Computed values

compound & case & theory & remark & result \\
\hline
excess sulfur atom in a-Ta₃₆Si₁₄N₅₀ & single cell, highest saddle of the easiest percolating path, neighbours Si 2.03, Ta 2.34, Ta 2.61, Ta 2.63 Å, no ZPE & PBEsol on rescaled r2SCAN geometries & not checked against measurements; a cell of the glass isn't fully settled; the settled glass's own saddles weren't calculated, which makes the barrier unsure; for H in metallic glasses such barriers are mostly above the measured ones; a learned potential made the glass & Ea per atom for permeation from triplet S₂(g) 1.79 eV \\
excess argon atom in a-TiN & in one cell, at the highest saddle of the easiest endless path, with nearby atoms N 2.36, N 2.37, Ti 2.37, Ti 2.39, Ti 2.48, N 2.55, N 2.60, Ti 2.72 Å away, without zero-point energy & PBEsol on rescaled r2SCAN geometries & not checked against measurements; for H in metallic glasses such barriers are mostly above the measured ones; a learned potential made the glass & EP per atom, from Ar gas 7.06 eV \\
excess fluorine atom in a-W₃₆Si₁₄N₅₀ & in one cell, at the highest saddle of the easiest endless path, with nearby atoms Si 1.92, W 2.13, N 2.16 Å away, without zero-point energy & PBEsol on rescaled r2SCAN geometries & not checked against measurements; a cell of the glass isn't fully settled; the settled glass's own saddles weren't calculated, which makes the barrier unsure; for H in metallic glasses such barriers are mostly above the measured ones; a learned potential made the glass & permeation activation energy (per atom, referenced to gas-phase F₂) -0.96 eV; activation energy for diffusion 2.71 eV \\
excess hydrogen atom in a-Ta₅₀Si₂₀N₃₀ & single model, transition state limiting the easiest long-range path, neighbours Si (1.53 Å), Ta (2.23 Å), Ta (2.41 Å), ZPE not included & PBEsol on rescaled r2SCAN geometries & not checked against measurements; for H in metallic glasses such barriers are mostly above the measured ones; a learned potential made the glass & permeation activation energy (per atom, referenced to gas-phase H₂) 0.82 eV; activation energy for diffusion 1.09 eV \\
excess chlorine atom in a-Ta₇₅Si₂₅ & in one cell, at the highest saddle of the easiest endless path, with nearby atoms Si 2.34, Ta 2.37, Ta 2.38, Ta 2.40, Ta 2.80 Å away, without zero-point energy & PBEsol on rescaled r2SCAN geometries & not checked against measurements; for H in metallic glasses such barriers are mostly above the measured ones; a learned potential made the glass & permeation activation energy (per atom, referenced to gas-phase Cl₂) 2.89 eV \\
excess sulfur atom in a-Ti₄₂Si₈N₅₀ & in one simulation cell, at the highest saddle point of the most favorable long-range diffusion path, 2.15, 2.33 and 2.52 Å from neighboring Ti atoms, excluding zero-point energy & r2SCAN & not checked against measurements; for H in metallic glasses such barriers are mostly above the measured ones; a learned potential made the glass & Ea per atom for permeation from triplet S₂(g) 0.34 eV \\
an extra O atom in amorphous WSi2 & in one cell, at the highest saddle of the easiest endless path, with nearby atoms Si 1.71, Si 1.97, W 2.24 Å away, without zero-point energy & RPBE on rescaled r2SCAN geometries & not checked against measurements; the glass itself settled at a saddle, which makes this unsure; for H in metallic glasses such barriers are mostly above the measured ones; a learned potential made the glass & Ea per atom for permeation from triplet O₂(g) -0.04 eV \\
excess helium atom in a-WSi₂ & in one cell, at the highest saddle of the easiest endless path, with nearby atoms W 1.81, Si 2.23, W 2.38 Å away, without zero-point energy & PBEsol on rescaled r2SCAN geometries & not checked against measurements; for H in metallic glasses such barriers are mostly above the measured ones; a learned potential made the glass & EP per atom, from He gas 3.26 eV \\
excess boron atom in a-Ti₃₅Al₁₅N₅₀ & mean of the supercells, without zero-point correction & RPBE on rescaled r2SCAN geometries & not checked against measurements; the glass itself settled at a saddle, which makes this unsure; a cell of the glass isn't fully settled; the settled glass's own saddles weren't calculated, which makes the barrier unsure; for H in metallic glasses such barriers are mostly above the measured ones; a learned potential made the glass & activation energy of permeation per B atom, w.r.t. α-rhombohedral B 2.36 eV \\
excess hydrogen atom in a-TaC & single model, transition state limiting the easiest long-range path, neighbours C (1.76 Å), Ta (1.83 Å), Ta (1.92 Å), ZPE not included & RPBE on rescaled r2SCAN geometries & not checked against measurements; for H in metallic glasses such barriers are mostly above the measured ones; a learned potential made the glass & permeation activation energy (per atom, referenced to gas-phase H₂) 1.12 eV; activation energy for diffusion 1.31 eV \\
excess helium atom in a-TiN & in one cell, at the highest saddle of the easiest endless path, with nearby atoms N 1.96, N 2.01, N 2.13, Ti 2.14, Ti 2.16, Ti 2.17 Å away, without zero-point energy & RPBE on rescaled r2SCAN geometries & not checked against measurements; for H in metallic glasses such barriers are mostly above the measured ones; a learned potential made the glass & EP per atom, from He gas 2.81 eV; activation energy for diffusion 2.06 eV \\
excess boron atom in a-TiSi & in one cell, at the highest saddle of the easiest endless path, with nearby atoms Si 1.97, Si 1.98, Ti 2.14, Ti 2.15, Ti 2.45 Å away, without zero-point energy & RPBE on rescaled r2SCAN geometries & not checked against measurements; for H in metallic glasses such barriers are mostly above the measured ones; a learned potential made the glass & activation energy of permeation per B atom, w.r.t. α-rhombohedral B 1.11 eV; activation energy for diffusion 1.80 eV \\
excess helium atom in a-TaN & one cell, highest-energy saddle of the lowest-barrier percolating path, nearby atoms: Ta 1.81 Å, Ta 2.00 Å, N 2.08 Å, ZPE omitted & PBEsol on rescaled r2SCAN geometries & not checked against measurements; for H in metallic glasses such barriers are mostly above the measured ones; a learned potential made the glass & EP per atom, from He gas 3.66 eV; activation energy for diffusion 2.79 eV \\
excess argon atom in a-Ta₂N & in one cell, at the highest saddle of the easiest endless path, with nearby atoms Ta 2.38, Ta 2.41, Ta 2.42, N 2.52, Ta 2.56, N 2.58, N 2.73 Å away, without zero-point energy & r2SCAN & not checked against measurements; the chain of hops may not join up in DFT; for H in metallic glasses such barriers are mostly above the measured ones; a learned potential made the glass & EP per atom, from Ar gas 9.35 eV \\
excess oxygen atom in a-W₃₉Si₂₃N₃₈ & mean of the supercells, without zero-point correction & r2SCAN & not checked against measurements; a cell of the glass isn't fully settled; the settled glass's own saddles weren't calculated, which makes the barrier unsure; a lower path may have been missed; for H in metallic glasses such barriers are mostly above the measured ones; a learned potential made the glass & Ea per atom for permeation from triplet O₂(g) -0.51 eV \\
an extra N atom in amorphous Al60Ti40 & mean over cells, without zero-point energy & PBEsol on rescaled r2SCAN geometries & not checked against measurements; for H in metallic glasses such barriers are mostly above the measured ones; a learned potential made the glass & permeation activation energy (per atom, referenced to gas-phase N₂) -1.11 eV; activation energy for diffusion 2.00 eV \\